{"compound": "thermal ALD of TiSi2 on Si-terminated C49-TiSi2(021) (axes a < c < b) from Ti(CH3)2Cp2, then SiH3Cl", "system": "doses: 10 Pa for 2 s then 100 Pa for 10 s, with 5 s purges", "method": "a mean-field microkinetic model on optB88-vdW//rev-vdW-DF2 (worse than guessing on published processes)", "remark": "this model missed its lab check; the model has no sink for the precursor's carbon, so any that stays limits growth; saturation is unsure, as dense layers rebuild the surface; no growth of TiSi2, with solid SiC favoured; that may be false, as this functional puts deposition too far uphill", "net Si growth per cycle at 100 °C [atoms/nm²]": 0.00, "net Ti growth per cycle at 100 °C [atoms/nm²]": 0.00, "net Si growth per cycle at 200 °C [atoms/nm²]": 0.00, "net Ti growth per cycle at 200 °C [atoms/nm²]": 0.00, "net Si growth per cycle at 300 °C [atoms/nm²]": 0.00, "net Ti growth per cycle at 300 °C [atoms/nm²]": 0.00}